silicon-I, substitutional Co (CoSi), N↑ − N↓ equivalent to 2 μB at q = -1 and 3 μB at q = -2 by DD-r2SCAN (remark: such values missed their lab check) -> emission bandwidth at 0 K for hole capture by a center of charge -2 0.11 eV
fluorinated wurtzite ZnO(10-10), with 11.9 F per nm², Hf atom (in Cl3Hf; bonded to 3 Cl, and to 2 F and O of the surface) of reacted HfCl4 (split into Cl3Hf (on F, O and Zn) and Cl (on Zn)), surface coverage 0.75 nm⁻² by r2SCAN ΔSCF on r2SCAN+rVV10 geometries (remark: not checked against measurements; the surface is metastable, as it has a lower form; other products may be lower; less sure, as electrons probably drifted into a level that the hole pulls down; less sure for a transition metal in a compound) -> XPS chemical shift of Hf 4f7/2 vs. Hf bonded to 4 Cl in HfCl<sub>4</sub>(g) -0.12 eV, core-hole screening part of the Hf 4f7/2 CLS relative to Hf coordinated to 4 Cl in an isolated HfCl<sub>4</sub> molecule -1.01 eV
Ge(NMe2)4 adsorbed on hydroxylated α-Al2O3(0001), with 15.3 bridging OH per nm², molecular adsorption, coverage 0.73 nm⁻² by ωB97M-V//r2SCAN+rVV10 (remark: not checked against measurements) -> electronic adsorption energy ΔE<sub>ads</sub>, exothermic negative -1.07 eV
gas-phase reaction [V(OMe)4]2 → 2 V(OMe)4 by a collision-limit estimate on ωB97M-V//PBE0-D3(BJ) (remark: not checked against measurements; a ground state's spin is unsure) -> log10 of an upper bound on the high-pressure rate constant in s⁻¹ at 200 °C 9.4, log10 of an upper bound on the high-pressure rate constant in s⁻¹ at 300 °C 11.3, log10 of an upper bound on the high-pressure rate constant in s⁻¹ at 400 °C 12.5